r2SCAN+rVV10 predicts that the band of the antisymmetric deformation of CH3 bonded to C (2 modes per cell) at the reacting site after the step O-H* + SiMe3(OEt) → O-SiMe2(OEt)* + CH4 on amorphous SiO2 with 4.1 OH per nm² (1.5 nm² cell) (remark: not checked against measurements; one small patch, and a learned potential made the glass; the product may have lower forms) has an infrared intensity per cell for polarization perpendicular to the surface of 1.5 km/mol.